Computed values

crystal; symmetry; system; theory; remark; result; experimental value
Nb2W2S7Se; Pm; neutral S vacancy (site 2 of 7), 24-atom cell; GFN1-xTB (tight binding); -; density of states within about 0.4 eV of the Fermi level 0.465 states/eV per atom; -
L10 PtNi; P4/mmm; neutral v(Pt), 32-atom cell; DFT-PBE; -; "density of states within about 0.4 eV of the Fermi level 1.467 states/eV per atom; spin polarisation near the Fermi level -44.62 %; net spin moment of the cell 17.39 μB; largest spin moment on one atom 0.821 μB"; -
NiPtGe₂; Pmn2₁; (100) surface plane, 3.7 Å film; PET-OMat-S (machine-learned potential); -; surface energy 0.81 J/m²; -
In; I4/mmm; (110) surface, 14.6 Å film; DFT-PBE; -; "mean distance to the nearest neighbour 3.293 Å; distance between the film's outermost nuclei 11.86 Å"; -
ordered Sn₀.₂₅Ge₀.₇₅; P6̄m2; Bi(Sn), 25% Bi; SCAN; -; calculated gap between filled and empty levels 0.000 eV; -
NiLa₂O₄; Fmmm; -; DFT-PBEsol; -; calculated band gap 0.00 eV; NiLa2O4 (phase not stated): band gap 4.0 eV
ordered Si₀.₅Ge₀.₅; P3̄m1; As(Ge) (site 2 of 3), 1 in 24; DFT-PBE; -; "lattice constant a 3.963 Å; lattice constant c 19.51 Å; mean distance from the doped site to its 4 nearest neighbours 2.471 Å; change in volume per atom 0.217 %"; -
ordered Cd₀.₈Zn₀.₂S₀.₆Se₀.₄; Cm; As(S) (site 1 of 3), 1 in 9; MACE-MPA-0 (machine-learned potential); -; substitution energy 1.38 eV; -
CdSnTe₂; R3̄m; -; optB88-vdW; doubtful: it includes the strain energy of another functional's geometry; formation energy -0.29 eV per atom; -
Nb2O5; P21/m; sheet, 1 layer; DFT-PBE; -; mean electron effective mass 0.71 electron masses; -
Zn₂SO; P4̄m2; -; MACE-MPA-0 (machine-learned potential); -; volume 15.8 Å³ per atom; -
AlYSi; Cmcm; -; DFT-PBE; doubtful: it includes the strain energy of another functional's geometry; formation energy -0.64 eV per atom; -